## AlN, B–Y complex (BAl–YAl), charge -1, spin 1/2, about Cs symmetry, nucleus: Y with 5 N at 2.16 to 2.62 Å, part of the defect, 3.17 Å from the atom with the most spin
PBEsol on HSE06 geometries results
Voronoi spin population of the atom: 0.029 electrons

## amorphous multicomponent oxide with In, Ga and Zn cations in a mole ratio of 1:1:4, O atom (bonded to 4 Zn; 3.89 Å from the defect) at interstitial H (charge -1; as H on metal; nearest metals Zn at 1.8 Å, Ga at 1.8 Å, Zn at 2.2 Å, Zn at 2.5 Å and Zn at 2.7 Å)
r2SCAN meta-GGA results
remark: such values missed their lab check; a learned potential made the glass; usually not the lowest form at this charge
¹⁷O quadrupolar coupling constant C_Q: 2.54 MHz
EFG asymmetry parameter η: 0.71

## freestanding nanosheet of polar Pmn2_1-phase HfO2 with (101) faces and 6 cation layers, (hkl) on the 3.4 × 5.1 × 3.8 Å cell, H2O coverage of 2 per 26 Å² in-plane cell on each side, faces designated by the polarization before relaxation
r2SCAN+rVV10 results
remark: not checked against measurements; the film left that phase as it relaxed, and what it became depends on the search
average bond length d_avg in cation layer 1 counted from the face on the positive side of the polarization: 2.116 Å
average bond length d_avg in cation layer 2 counted from the face on the positive side of the polarization: 2.130 Å
average bond length d_avg in cation layer 3 counted from the face on the positive side of the polarization: 2.129 Å
average bond length d_avg in cation layer 4 counted from the face on the positive side of the polarization: 2.130 Å
average bond length d_avg in cation layer 5 counted from the face on the positive side of the polarization: 2.128 Å
average bond length d_avg in cation layer 6 counted from the face on the positive side of the polarization: 2.121 Å

## the reactant complex of the gas-phase abstraction ScCp2Cl + SiH3 → ScCp2 + SiH3Cl, doublet
ωB97X-D3(BJ) results
Sc-Cl internuclear distance for the bond broken in going from reactants to products: 2.46 Å
Sc-Cl Mayer bond order (bond broken by the reaction): 0.73
r_Si–Cl (bond formed during the reaction): 2.62 Å
MBO(Si–Cl) for the bond formed during the reaction: 0.35